Calculated properties

tetragonal NaLiSc2Se4 (sodium lithium scandium selenide) [I-4]; DFT-r2SCAN (remark: doubtful); harmonic average of the effective mass of holes over crystal directions 3.020 m_0
rhombohedral BaSr2Lu4O9 (barium strontium lutetium oxide) [R3]; DFT-PBEsol; harmonic average of the effective mass of holes over crystal directions 1.123 m_0; Hill shear modulus 57.34 GPa; aggregate Young's modulus Y (VRH) 149.2 GPa; C11 217.0 GPa; C12 97.02 GPa; C13 63.55 GPa
CdGaAlSSe3 [P1]; AM05; harmonic average of the effective mass of holes over crystal directions 0.513 m_0
tetragonal CsRbCaF4 (cesium rubidium calcium fluoride) [I4mm]; HLE17 (remark: doubtful); harmonic average of the effective mass of holes over crystal directions 4.668 m_0
rhombohedral RbBiSe2 (rubidium bismuth selenide) [R-3m]; WC (remark: doubtful); harmonic average of the effective mass of holes over crystal directions 0.733 m_0
triclinic MgBiSbF12 [P1]; DFT (LDA) (remark: doubtful); harmonic average of the effective mass of holes over crystal directions 4.342 m_0
trigonal CaTlO6Br [P312]; DFT-r2SCAN (remark: doubtful); harmonic average of the effective mass of holes over crystal directions 4.043 m_0
rhombohedral MgAl2B2O7 [R32]; DFT-PBEsol (remark: doubtful); harmonic average of the effective mass of holes over crystal directions 3.780 m_0